Computed values

| Crystal | Space group | Theory | Remark | Net magnetic moment [μB/atom] |
|---|---|---|---|---|
| La3BiMgO4 | I4mm | r²SCAN | - | 0.00 |
| Ta3VN4 | P-6m2 | r²SCAN | - | 0.00 |
| Ta3CoGe2C | Fd-3m | r²SCAN | the magnetic order is undecided | 0.13 |
| NaIr2Si2 | P4/nmm | r²SCAN | - | 0.00 |
| BaLa2GeS2 | P-3m1 | r²SCAN+rVV10 | - | 0.00 |
| Mg4VO5 | R-3m | r²SCAN | - | 0.00 |
| NaAcTeSe | R3m | r²SCAN+rVV10 | - | 0.00 |
| Sc4P3 | I4/mmm | r²SCAN | - | 0.00 |
| Ba5Nb2O10 | Cmc21 | r²SCAN | - | 0.00 |
| CaAlSiO4F | C2/c | r²SCAN | - | 0.00 |
| IrPt6CuSi4 | P-42m | r²SCAN | - | 0.00 |
| Ca2BiScO6 | P21/c | GGA-PBEsol | - | 0.00 |